Simulation summary

- strontiofluorite (SrF2): the relaxation of a second structure type (r2SCAN) calculated change of the functional's gap to the rutile form -0.56 eV, change of volume to the rutile form 20.0 %